DFT results

r²SCAN run on Sc3Ni7Si4 (C2/m) finished: states at the Fermi level = 0.57 per eV per atom
r²SCAN run on La-Fe-Ga compound LaFe₂Ga (Pmma) finished: site moments (La) = -0.19 μB, site moments (Ga) = -0.09 μB
r²SCAN run on Hf-Co-Ru compound Hf₄Co₃Ru (I4/mmm) finished: elastic constant (C11) = 275 GPa, elastic constant (C12) = 110 GPa, elastic constant (C13) = 104 GPa, elastic constant (C33) = 282 GPa, elastic constant (C44) = 81.6 GPa, elastic constant (C66) = 85.7 GPa
r²SCAN run on YRh3Si7 (R-3c) finished: field gradient Vzz (Y) = 2.99 ×10²¹ V/m², field gradient's asymmetry (Y) = 0.00, field gradient Vzz (Rh) = -6.58 ×10²¹ V/m², field gradient's asymmetry (Rh) = 0.42
r²SCAN run on yttrium scandium platinum silicide YScPt₄Si₂ (Amm2) finished: absorption of a small sphere in water (400 to 700 nm) = 11 μm²/μm³, absorption of a small sphere in water (700 to 1350 nm) = 5.2 μm²/μm³
r²SCAN run on WMo4Rh5 (P4/mmm) finished: nearest neighbours (Mo–Mo) = 2.73 Å, nearest neighbours (Rh–Rh) = 2.73 Å, nearest neighbours (W–W) = 2.73 Å
r²SCAN run on Li₂MgTeSe₄ (Imma) finished: mean Bader charge (Li) = 0.90 e, mean Bader charge (Mg) = 1.68 e, mean Bader charge (Te) = 0.98 e, mean Bader charge (Se) = -1.12 e
r²SCAN run on Hf-Ni-Ag compound Hf₂NiAg₃ (P4mm) finished: resistivity times mean free path along worst axis = 143 ×10⁻¹⁶ Ω m²